Crystal; Symmetry; System; Method; Remark; Result
Ba2SrReO6; R-3; -; r2SCAN shifted to the HSE06 gap; -; refractive index at 589 nm 0.24
hexagonal Ba₃Ir₂NbO₉; P6₃/mmc; -; r2SCAN; -; sizes of spin moments (with spin-orbit coupling, Ir) 0.15 μB
cubic V₃Sb(110) on a tetragonal BaTiO₃(110) substrate; -; -; r2SCAN+rVV10; -; interface dipole -0.08 eV
o-SiP; -; -; r2SCAN + SOC; -; undoped conductivity over relaxation time (600 K) 1e-05 ×10¹⁸ per Ω m s
orthorhombic HfSnO₄; Cmmm; Snᵢ; r2SCAN with HSE06 band edges; further charges may be stable; transition level below conduction band (+2/0) 0.39 eV
trigonal Bi₂Sn₅S₈; P3̄m1; holes; r2SCAN + SOC; The undoped crystal's own electrons and holes change the coefficient by 10 μV/K or more up to 10²⁰ per cm³ at 300 K, up to 10²⁰ at 600 K and up to 10²⁰ at 900 K, and the second set's often at heavier doping and lower temperature too. Those values hang on the overlap, and on giving electrons and holes the same relaxation time. r2SCAN can close a real gap. HSE06 gives these bands no gap; "highest power factor over relaxation time (300 K) 4.0 ×10¹⁰ W/(m K² s); highest power factor over relaxation time (600 K) 8.8 ×10¹⁰ W/(m K² s); highest power factor over relaxation time (900 K) 16 ×10¹⁰ W/(m K² s)"
trigonal Ba₃MgNb₂O₉; P3̄m1; Ba_Mg, under the most favorable growth conditions for the defect; r2SCAN with HSE06 band edges; -; formation energy with Fermi level at valence band top (charge 0) 2.98 eV
monoclinic Cu₂O; P2₁/m; electrons; HSE06 + SOC; -; Seebeck coefficient at 300 K (doping 1e+20 per cm³) -27 μV/K
tetragonal Mg₂Ir₅B₂As; P4/mbm; electrons; r2SCAN + SOC; The undoped crystal's own electrons and holes change the coefficient by 10 μV/K or more up to 10²¹ per cm³ at 300 K, up to 10²¹ at 600 K and up to 10²¹ at 900 K, and the second set's often at heavier doping and lower temperature too. Those values hang on the overlap, and on giving electrons and holes the same relaxation time. r2SCAN can close a real gap; "Seebeck coefficient at 900 K (doping 1e+18 per cm³) -5 μV/K; Seebeck coefficient at 900 K (doping 1e+19 per cm³) -5 μV/K"
rhombohedral LaRhIr₂Al₄; R3̄m; -; r2SCAN; -; "field gradient Vzz (Ir) -1.18 ×10²¹ V/m²; field gradient's asymmetry (Ir) 0.00; quadrupole coupling size (Ir) 23.4 MHz; highest NQR line (Ir) 11.7 MHz"
Zr3Pt2In3; P-62m; -; r2SCAN; -; "field gradient Vzz (Pt) 12.8 ×10²¹ V/m²; field gradient's asymmetry (Pt) 0.00"
LiLa4CuO8; Cmmm; holes; HSE06 + SOC; -; "highest power factor over relaxation time (300 K) 14 ×10¹⁰ W/(m K² s); highest power factor over relaxation time (600 K) 23 ×10¹⁰ W/(m K² s); highest power factor over relaxation time (900 K) 28 ×10¹⁰ W/(m K² s)"
P-43m Cu3TaSe4(110) on F-43m InSb(110); -; -; r2SCAN+rVV10; -; work of separation 0.45 J/m²
NASICON NaSn₂(PO₄)₃; R3̄c; Sb_Sn, under the most favorable growth conditions for the defect; r2SCAN with HSE06 band edges; -; formation energy with Fermi level at valence band top (charge 0) 1.05 eV
orthorhombic Zr(SO₄)₂; Pnma; at a temperature of 300 K; r2SCAN; -; "lattice thermal conductivity (a) 1.4 W/(m K); lattice thermal conductivity (b) 1.9 W/(m K)"
Fe2CoPt6; Fmmm; -; r2SCAN + SOC; -; "magnetic anisotropy constant 0.066 MJ/m³; magnetic anisotropy energy 0.018 meV per magnetic atom"
V6O5F19; P1; -; r2SCAN+U+rVV10; -; energy above hull 19 meV/atom
SnGeO4; I41md; Sn vacancy; r2SCAN with HSE06 band edges; -; "transition level above valence band (+2/+1) 1.07 eV; transition level below conduction band (+2/+1) 1.99 eV"
rhombohedral PbHgTc₂O₈; R3̄m; -; r2SCAN; -; "field gradient Vzz (Hg) -2.39 ×10²¹ V/m²; field gradient's asymmetry (Hg) 0.00; quadrupole coupling size (Hg) 22.4 MHz; highest NQR line (Hg) 11.2 MHz"
hexagonal La₆IrSn₂; P6̄2m; 193Ir Mössbauer spectrum; r2SCAN; -; "quadrupole splitting (Ir) 2.77 mm/s; field gradient Vzz (Ir) 18.0 ×10²¹ V/m²; field gradient's asymmetry (Ir) 0.07"
orthorhombic Sc₅TiCo₆; Cmmm; -; r2SCAN + SOC; -; "magnetic anisotropy constant 0.0051 MJ/m³; magnetic anisotropy energy 0.0008 meV per magnetic atom"
tetragonal BaAgTeF; P4/nmm; -; r2SCAN + SOC; -; "undoped conductivity over relaxation time (a, 900 K) 3.2e-05 ×10¹⁸ per Ω m s; undoped conductivity over relaxation time (c, 900 K) 1.5e-05 ×10¹⁸ per Ω m s"
orthorhombic Na₂BO₂(OH); Pnma; at a temperature of 300 K; r2SCAN; -; frequency below which heat is carried in 100 nm grains (90%) 239 cm-1
Ce2H2BrCl3; P3m1; -; r2SCAN+rVV10 shifted to the HSE06 gap; -; "refractive index at long wavelengths 1.83; electronic permittivity 3.34; refractive index at 589 nm 1.85; birefringence at long wavelengths 0.119; birefringence at 589 nm 0.132; Abbe number 44"